First-principles data

According to HSE06, CsAg₂TlSe₂ [P3̄m1, #164] has an electron effective mass of 0.12 m₀.

According to optB88-vdW, PbTa2O6 [P4/mmm] (remark: doubtful) has an electron effective mass of 0.44 m₀.

According to PBEsol, Pb4MnSe4Te [I-4] (remark: doubtful: the gap is so narrow that the bands may be inverted) has an electron effective mass of 0.25 m₀.

According to LDA, C₄H₃As₃ [Pc, #7] has an electron effective mass of 1.75 m₀.

According to r2SCAN, Cd₂Zn₄S₅Te [P3, #143] (using the Mg₂Zn₄S₅Te cell parameters) has an electron effective mass of 0.18 m₀.

At the PBEsol level, Pb2SnTiO6 [Fm-3m] (+2.25% biaxial strain in the (001) plane, other dimensions held) shows an electron effective mass of 0.28 m₀.

At the PBEsol+SOC level, Li3CrO8 [I-42m] (remark: doubtful) shows an electron effective mass of 2.67 m₀.

At the LDA level, C₆H₆IP [P2₁/m, #11] (at 2 GPa) shows an electron effective mass of 1.05 m₀.

According to PBEsol, MgCd₂Te₃ [Cc, #9] (+1% [010] uniaxial strain, lateral dimensions fixed) has an electron effective mass of 0.10 m₀.

At the r2SCAN level, cubic BaZrO3 [Pm-3m] (-2% biaxial strain in the (110) plane) shows an electron effective mass of 0.50 m₀.

According to r2SCAN+D3(BJ), lutetium iodide [P6₃/m, #176] (remark: doubtful: the differences between the cells may be largely numerical noise or rounding) has an electron effective mass of 0.78 m₀.

At the r2SCAN+D3(BJ) level, C6H3Cl3 [C2/c] (at 1 GPa) shows an electron effective mass of 3.06 m₀.

According to PBEsol, YLu2TaO7 [Cmcm] (+2.25% biaxial strain in the (001) plane) has an electron effective mass of 1.05 m₀.

At the optB88-vdW level, CB₄Cl₆O [R3m, #160] (at 1 GPa) (remark: doubtful) shows an electron effective mass of 2.16 m₀.

At the rev-vdW-DF2 level, montroydite (mercuric oxide) [Pnma, #62] ((010) plane strained biaxially by -2.4%) shows an electron effective mass of 0.77 m₀.

According to WC, vacancy-ordered double perovskite cesium hexachloroplatinate has an electron effective mass of 0.87 m₀.

At the MS2 level, BaHfN₂ [P4/nmm, #129] (remark: doubtful) shows an electron effective mass of 0.29 m₀.

At the r2SCAN level, TiRuAl₂ [F4̄3m, #216] shows an electron effective mass of 0.44 m₀.

According to SCAN+rVV10, Ca₄BiSe₂Cl [I4/mmm, #139] (remark: doubtful) has an electron effective mass of 0.41 m₀.

According to r2SCAN+D3(BJ), C₄H₅IN₂O [P1̄, #2] (remark: doubtful) has an electron effective mass of 1.45 m₀.

At the rev-vdW-DF2 level, δ-gallium selenide [P6₃mc, #186] shows an electron effective mass of 0.10 m₀. Experiment gives GaSe (hexagonal, P63/mmc) an electron mass of 0.5 m_e (in the basal plane).

At the r2SCAN level, Kr [Im-3m] (at 2 GPa) shows an electron effective mass of 0.42 m₀. Measurements on Kr (solid, Fm-3m) at ambient pressure find an electron mass of 0.5 m_e (from Wannier series of methyl iodide impurity, impurity absorption spectra).

At the r2SCAN+D3(BJ) level, C₆H₄S₄ [P2₁/c, #14] (at 4.5 GPa) shows an electron effective mass of 0.99 m₀.

According to HISS, C₃₄H₅₄Se₂ [P1̄, #2] (remark: doubtful) has an electron effective mass of 5.08 m₀.